Simulation summary

intermetallic TiMn2 [P63/mmc], -3% uniaxial strain along [1-100] by GGA-PBE => electronic density of states near the Fermi level (within about 0.4 eV) 1.239 states/eV per atom
AsNbO4 [Pna21], +2.4% uniaxial strain along [001] by GGA-PBEsol => longest center-to-vertex distance in the Nb coordination polyhedron 2.268 Å, strain averaged over the two transverse directions -0.343 %
intermetallic Ti2Fe3Ga [P63/mmc] by GGA-PBE (remark: doubtful) => electronic density of states near the Fermi level (within about 0.4 eV) 0.749 states/eV per atom, spin polarization around the Fermi energy 6.83 %, maximum local spin moment 1.609 Bohr magnetons
Li6Fe5CoO12 [C2/m] by PBE+U => average volume per atom 9 Å³ per atom
LaYO3 [P3m1], at 10 GPa by CHGNet 0.3.0+D3(BJ) (machine-learned potential) => average volume per atom 14 Å³ per atom
ordered MnS0.5Te0.5 [P3m1] by GGA-PBEsol => net magnetic moment μ 0.0 μB per atom
cadmium beryllium nitride CdBe2N2 [P-3m1], on the lattice of MgBe2N2 by GGA-PBEsol => conduction-band effective mass 0.52 m_0
strontium calcium cadmium antimonide SrCaCd4Sb4 [P-3m1], +1% biaxial strain in the (0001) plane by r2SCAN+D3(BJ) (remark: doubtful: it includes the strain energy of another functional's geometry) => elastic strain energy 0.604 meV atom⁻¹
Na2TaNbO6 [P4/mmm], -3% uniaxial strain along [100] by GGA-PBEsol => elastic strain energy 17.15 meV atom⁻¹, uniaxial stress (tension positive) -15.29 GPa
CaCdHg6S8 [P-42m] by MACE-MPA-0 (machine-learned potential) => bulk modulus B 46 GPa
HfNbO4 [P-4m2] by RPBE => E_f -2.8 eV per atom
Sn2Pb3Ge5 [I-4m2] by MACE-MPA-0 (machine-learned potential) => softest optical mode frequency at q = 0 (negative if unstable) 27.43 cm⁻¹